Simulation summary

In experiments on Ga2S3 (γ, F-43m), the electronic permittivity is 5.8 (298 K, infrared reflectivity). At the GGA-PBEsol level, gallium(III) sulfide (R-3) (remark: doubtful) shows an ε_∞ (isotropic average) of 10.52 and a mean long-wavelength refractive index of 3.244.